According to transition-state theory on optB88-vdW//r2SCAN+rVV10, the reaction C-H* + RuO4 → C-(RuO4·H)* on amorphous SiO2 surface with a Si-CH3 density of 4.1 nm⁻² (lateral cell area 1.45 nm², under 10 Pa of gas) (remark: r2SCAN+rVV10 missed its lab check on sticking probabilities; a lower, reacted state exists; may include the release of crowding strain; one patch of a glass that a learned potential made; the product can fall back, so it assumes a further step that takes 1 s; the slab may have a lower form) has a log10 of net reaction events per site per second at 150 °C, disregarding competing reactions of -8.4, a log10 of net reaction events per site per second at 250 °C, disregarding competing reactions of -6.7, a log10 of net reaction events per site per second at 350 °C, disregarding competing reactions of -5.9 and a log10 of net reaction events per site per second at 450 °C, disregarding competing reactions of -6.5.